DFT (r2SCAN) gives Nb5Ru6Sn in Immm, No. 71 a resistivity times mean free path along worst axis of 22.7 ×10⁻¹⁶ Ω m².
DFT (r2SCAN) gives MnCo4Ga3 in R-3m, No. 166 a states at the Fermi level of 0.44 per eV per atom.
DFT (r2SCAN) predicts that Nb2PtGa in P4/mmm, No. 123 has a unscreened plasma energy of free electrons of 5.85 eV, a least unscreened plasma energy over polarisations of 4.84 eV, a lowest plasmon of 14.71 eV, a plasmonic quality −ε1/ε2 at 633 nm of 0.37, a sunlight absorbed by an opaque piece of 33 % and a daylight through a 10 nm film of 20 %.
DFT (r2SCAN) predicts that BaGa2O4 in Cmc2_1, No. 36 has a hydrostatic bulk modulus of 77.3 GPa.